{"compound": "CaBa3", "space_group": "Fm-3m", "method": "DFT-PBEsol", "V/N [A^3/atom]": 53}